With r2SCAN+rVV10, we obtain for the reaction Sn-O + H2O → Sn-OH + H-O of one molecule with one Sn-O bond in SnO2 (amorphous) (at one 2.05 Å bond picked for a low transition state, with the attacked Sn bonded to 5 O, and the leaving O to 3 Sn at angles of 106° and 126° to the bond, at the transition state) (remark: a learned potential made the glass; other bonds change too; the attacked bond doesn't fully break) a Bader charge of the attacked Sn of 2.51 e, a Bader charge of the leaving O of -1.28 e, a Bader charge of the molecule's O of -1.30 e and a Bader charge of the transferred H of 0.65 e.